r²SCAN run on Co2PdPt2 (Cmmm, orthorhombic) finished: heat of formation = -0.1 eV/atom
rev-vdW-DF2 run on GaO (R-3m, rhombohedral) finished: heat of formation = -1.5 eV/atom
r²SCAN run on Sc4GeSe3 (Pnnm, orthorhombic) finished: heat of formation = -1.7 eV/atom
r²SCAN run on ZrPt12 (I4/mmm, tetragonal) finished: heat of formation = -0.1 eV/atom
r2SCAN+rVV10 run on CoTa2F12·2H2O (P-1) finished: heat of formation = -2.7 eV/atom
r²SCAN run on V2S3 (P6_322, hexagonal) finished: heat of formation = -1.2 eV/atom
r²SCAN run on SrGe6N8 (Imm2) finished: heat of formation = -0.3 eV/atom
r2SCAN+rVV10 run on Mg3In2AlP3Se2S (Pmn2_1, orthorhombic) finished: heat of formation = -1.0 eV/atom
r²SCAN run on Cu7Ge (P-6m2, hexagonal) finished: heat of formation = 0.0 eV/atom
r2SCAN+U run on YCuO2 (C2/m, monoclinic) finished: heat of formation = -2.6 eV/atom
r2SCAN+rVV10 run on HfMoCo2Si2 (P2_1/m, monoclinic) finished: heat of formation = -0.6 eV/atom
r²SCAN run on Cu3AsTe4 (Pmn2_1, orthorhombic) finished: heat of formation = -0.1 eV/atom
r²SCAN run on CrTa6O16 (Pm, monoclinic) finished: heat of formation = -2.9 eV/atom
r²SCAN run on Mg2Co12Ni8AlB6 (F-43m) finished: heat of formation = -0.2 eV/atom
r2SCAN+rVV10 run on Mg19Sb13 (P2/m, monoclinic) finished: heat of formation = -0.4 eV/atom
r²SCAN run on Ta8AsS (P4mm, tetragonal) finished: heat of formation = -0.3 eV/atom
r²SCAN run on Sr3Cl2F4 (I4/mmm) finished: heat of formation = -3.8 eV/atom
HSEsol run on Cu16CdBe7SnSi7Te32 (Cm, monoclinic) finished: heat of formation = -0.3 eV/atom
HSE run on TeSe2O6 (P2_1/c, monoclinic) finished: heat of formation = -0.7 eV/atom
r2SCAN+rVV10 run on CsRh48Te8 (P2/m) finished: heat of formation = -0.1 eV/atom
optB88-vdW run on TeSeO4 (P2_1, monoclinic) finished: heat of formation = -1.0 eV/atom
r²SCAN run on Ti16Ge5N12 (R3m, rhombohedral) finished: heat of formation = -1.5 eV/atom
r2SCAN+rVV10 run on BeSnAs2 (Pna2_1, orthorhombic) finished: heat of formation = -0.2 eV/atom
r²SCAN run on VWSb (P4/nmm, tetragonal) finished: heat of formation = -0.1 eV/atom
r²SCAN run on Ca2Pd3O8 (C2/m, monoclinic) finished: heat of formation = -1.4 eV/atom
r2SCAN+rVV10 run on Hg5(SO4)S4 (P1, triclinic) finished: heat of formation = -0.7 eV/atom
r²SCAN run on Na4MgAl2GeO8 (Pc, monoclinic) finished: heat of formation = -2.5 eV/atom
r²SCAN run on TaRh5Bi2 (I4/mmm) finished: heat of formation = -0.3 eV/atom
r2SCAN+rVV10 run on MgCd2Se2S (Cmc2_1, orthorhombic) finished: heat of formation = -1.0 eV/atom
r²SCAN run on Pt2NiGa (P4/mmm, tetragonal) finished: heat of formation = -0.5 eV/atom
HSE run on NdInO3 (Pnma) finished: heat of formation = -2.6 eV/atom
r2SCANh run on Hf15Ti7WMoO48 (Cmm2, orthorhombic) finished: heat of formation = -3.5 eV/atom